Simulation summary

compound	symmetry	system	functional	remark	isotropic ¹⁰³Rh hyperfine coupling a [MHz]	axial ¹⁰³Rh hyperfine coupling b (A∥ = a + 2b) [MHz]
diamond cubic Si	Fd-3m	interstitial Rh, charge +1, spin 1, about Td symmetry, nucleus: Rh with 10 Si at 2.45 to 2.75 Å, part of the defect and with the most spin	HSE06	transition-metal guests' couplings missed their lab check; the orbital term is left out, and may be large	30.8	0.00